First-principles data

a-InGaZnO4 (low density, 5.53 g/cc), hydroxyl's O at interstitial H (charge +1) / r2SCAN with a full core hole (remark: such values missed their lab check; a learned potential made the glass; some sites aren't minima in HSE06; some sites include a lasting rearrangement of the glass) / spectral centre of mass of the O K-edge absorption (528 to 548 eV, 1 eV smearing, calibrated using the measured peak of ZnO, maximum among 37 sites): 539.83 eV / 1σ of the O K-edge XANES centroid (N = 37 sites): 0.21 eV / site-averaged O K-edge NEXAFS centroid for the 7 atoms with a first coordination shell of 1 Ga and 2 Zn (528–548 eV window, 1 eV broadening, calibrated to the experimental peak position of ZnO): 539.35 eV / E_centroid (O K-edge XAS, 528–548 eV, 1 eV broadening, calibrated to expt. ZnO peak, avg. of the 6 sites bonded to 2 In): 539.24 eV / site-averaged O K-edge NEXAFS centroid for the 5 atoms with a first coordination shell of 2 In and 1 Zn (528–548 eV window, 1 eV broadening, calibrated to the experimental peak position of ZnO): 539.31 eV / E_centroid (O K-edge XAS, 528–548 eV, 1 eV broadening, calibrated to expt. ZnO peak, avg. of the 3 sites bonded to 3 In): 539.41 eV